First-principles data

bilayer of a-Al₂O₃ on top of a-InGaZnO₄, O vacancy with 2 N in place of 2 O beside it (charge +2; 0.8 Å into the amorphous InGaZnO4 from the interface; nearest its centre are N at 1.4 Å, In at 1.6 Å and O at 1.8 Å) in a stack by PBEsol on HSE06 geometries (remark: atoms' shifts narrowly missed their lab check; one small model of the interface; includes a wider rearrangement of the stack) -> defect-induced initial-state Ga 2p core-level shift for one atom 3.6 Å from the defect center -0.03 eV, defect-induced ΔEB(O 1s) (initial state, one atom 3.9 Å from the defect center, lower of 2 distinct values there) 0.82 eV, defect-induced initial-state O 1s binding-energy shift for one atom 3.9 Å from the defect center (higher-valued of 2 site types at that distance) 1.52 eV, defect-induced initial-state Al 2p core-level shift for one atom 4.0 Å from the defect center 1.26 eV, defect-induced ΔEB(O 1s) (initial state, one atom 4.0 Å from the defect center, lower of 2 distinct values there) 0.17 eV, defect-induced initial-state O 1s binding-energy shift for one atom 4.0 Å from the defect center (higher-valued of 2 site types at that distance) 0.59 eV